DFT results

## NaLi₂LaP₂ in No. 164
r2SCAN+SOC results
average electron effective mass: 0.48 m_0

## Ruddlesden–Popper Ba₃Zr₂O₇
r2SCAN results
average electron effective mass: 0.55 m_0

## RbLiBr2 in Immm
TASK results
average electron effective mass: 0.42 m_0

## Li₂HgSiSe₄ in No. 121
PBEsol results
average electron effective mass: 0.16 m_0